1. Ru(cyclo[CH2CHCHCHCHCH])/Ru(10-15) with a preadsorbed O coverage of 11.8 atoms nm⁻², slab cell with a surface area of 1.35 nm²: rev-vdW-DF2 (remark: this method missed its lab check on clean surfaces; the layer rearranges into a higher form than its reference, and a lower one may exist; an adsorbate's ring lies on the surface, and has nearly left its metal; the search may have missed a lower arrangement of the layer; it binds differently on the clean surface) coverage-induced change in adsorption energy from the clean surface (positive if weaker) 1.55 eV